## first transition state in the aqueous oxidation of the In-P bond of In(OH)2(H2O)-PH2 (a cluster model of InP) by H2O2, 6 further explicit waters, etchant at 1 mol/L, multistep oxidation; at this point: In-O forms and 2 H transfers
ωB97M-V/SMD//B3LYP-D4 results
In–P(leaving group) Wiberg bond index: 0.85
IAO-derived charge of the indium center: 1.32 e
partial charge on the leaving phosphorus from intrinsic atomic orbital analysis: -0.32 e
In-O Wiberg bond order (forming bond): 0.16